When GaSb (F-43m) with C on 6.25% of the Ga sites (1.1×10²¹ cm⁻³) (periodic array of neutral dopants, at the undoped r2SCAN+rVV10 lattice, no spin-orbit coupling) is calculated with LAK on r2SCAN geometries (remark: not checked against measurements; its carriers are neither clearly free nor bound; the conduction band edge is ill-defined), the shift on doping of the lowest level into which the conduction band edge splits (majority spin) is -0.988 eV, the spectral weight of the lowest level into which the conduction band edge splits (majority spin) is 51 %, the shift on doping of the second-lowest level into which the conduction band edge splits (majority spin) is 0.505 eV, the spectral weight of the second-lowest level into which the conduction band edge splits (majority spin) is 31 %, the shift on doping of the third-lowest level into which the conduction band edge splits (majority spin) is 0.909 eV and the spectral weight of the third-lowest level into which the conduction band edge splits (majority spin) is 14 %. When bulk AlP (F-43m) in which 3.12% of the phosphorus sites are occupied by germanium (impurity density 7.6×10²⁰ cm⁻³) (periodic impurity array (q = 0), undoped r2SCAN latt. params., site sym. -43m, w/o SOC) is calculated with r²SCAN (remark: not checked against measurements; another form is close in energy, and other methods may prefer it; its carriers are neither clearly free nor bound), the shift on doping of the lowest level into which the conduction band edge splits (minority spin) is 0.010 eV, the spectral weight of the lowest level into which the conduction band edge splits (minority spin) is 33 %, the shift on doping of the second-lowest level into which the conduction band edge splits (minority spin) is 0.051 eV and the spectral weight of the second-lowest level into which the conduction band edge splits (minority spin) is 66 %. When O-doped BP (F-43m, 6.25% of P sites substituted, 2.7×10²¹ cm⁻³) (periodic impurity array (q = 0), undoped r2SCAN latt. params., site sym. 3m, w/o SOC) is calculated with r²SCAN (remark: not checked against measurements), the shift on doping of the lowest level into which the conduction band edge splits (minority spin) is -0.134 eV, the spectral weight of the lowest level into which the conduction band edge splits (minority spin) is 59 %, the shift on doping of the second-lowest level into which the conduction band edge splits (minority spin) is 0.573 eV and the spectral weight of the second-lowest level into which the conduction band edge splits (minority spin) is 34 %. We ran r2SCAN on r2SCAN+rVV10 geometries on 2H-MoTe2 (P63/mmc) with I on 6.25% of the Te sites (1.6×10²¹ cm⁻³) (bulk layered crystal, periodic array of neutral dopants, at the undoped r2SCAN+rVV10 lattice, site symmetry 3m, no spin-orbit coupling) (remark: not checked against measurements; another form is close in energy, and other methods may prefer it; its carriers are neither clearly free nor bound; the conduction band edge is ill-defined) and found that its shift on doping of the lowest level into which the conduction band edge splits is -0.527 eV, its spectral weight of the lowest level into which the conduction band edge splits is 35 %, its shift on doping of the second-lowest level into which the conduction band edge splits is 0.110 eV and its spectral weight of the second-lowest level into which the conduction band edge splits is 46 %.